Crystal  Symmetry  System  Method  Remark  Substitutional energy [eV]
Ni2In2Bi  P3m1  Pb substituting for Bi, 1 in 6  PET-OMat-S (machine-learned potential)  -  -0.03
2H-niobium disulfide  -  Cl_{S}, 1 in 16  MS-B86bl  doubtful: it includes the strain energy of another functional's geometry  -0.75
tetragonal NbMo7  P4/mmm  vanadium at the Nb position, 1 in 4  MACE-MPA-0 (machine-learned potential)  -  -0.07
monoclinic K2S2O5  P21/m  N_{O} (site 1 of 3), 1 in 20  r²SCAN  -  4.33
trigonal WTiSiC3  P3m1  N_{C} (next to 1 Ti and 3 W), 1 in 12  MS-PBEl  doubtful: it includes the strain energy of another functional's geometry  -1.53
monoclinic Sn5Ge5Si2  Pm  C_{Ge} (next to 2 Ge and 2 Sn), 1 in 10  mBEEF  doubtful: it includes the strain energy of another functional's geometry  3.38
tetragonal CaLaPd5P2  P4/mmm  Sr_{La}, 1 in 4  r2SCAN+SOC  doubtful: it includes the strain energy of another functional's geometry  0.85
cubic CdO2  Pa-3  F substituting for O, 1 in 16  BLYP+D3(BJ)  doubtful: it includes the strain energy of another functional's geometry  -1.39